Computed values

Compound & Functional & Remark & Result \\
\hline
Cu2O, doped with 10^18 cm⁻³ K, grown at 600 °C with anion share 0 and 10^−1 bar of hydrogen, annealed at 400 °C & our DFT code (r2SCAN) & hydrogen from H2 or its compound with the anion, whichever gives it the lower chemical potential & acceptor level 0.145 eV; log10 of the compensating charge per cm³ 13.69 \\
magnesium-doped GaN with a dopant concentration of 10^15 cm⁻³, grown at 910 °C and anion share 1 & VASP (PBEsol with hybrid band edges) & - & acceptor level 0.529 eV \\